Simulation summary

Q: What does TASK give for an O vacancy near the interface of Hf0.5Zr0.5O2/SiO2 on Si(001) (0.1 Å into the amorphous SiO2 from interface 2, the first interface of SiO2 with Hf0.5Zr0.5O2, at a site bonded to 1 Hf + 1 Si + 1 Zr) (remark: one site in one model; shallow levels aren't counted)?
A: The q(EF = E_VBM), Si is 2 e and the charge state of lowest formation energy at the Si conduction band minimum is 1 e.